Calculated properties

| crystal | case | method | remark | mean Born effective charge of Sn [e] | mean Born effective charge of Zr [e] | mean Born effective charge of O [e] |
|---|---|---|---|---|---|---|
| monoclinic (P21/c) ZrO2 with Sn on 6.25% of the cation sites | clamped to the polar phase's (111) plane at 0% biaxial strain, in its own lowest orientation, one quasi-random Zr30Sn2O64 cell | r2SCAN+rVV10 | the monoclinic phase is strongly distorted | 4.47 | 5.35 | -2.65 |